Simulation summary

Al5InN6 (P-3m1) (+3.6% shear deformation between [1-100] and [0001]) was studied in PBE+D3, where its calculated bandgap equals 2.91 eV. AgCuInPt (Pmmm) was studied in vdW-DF-cx, where its mean atomic volume equals 16.0 Å^3/atom.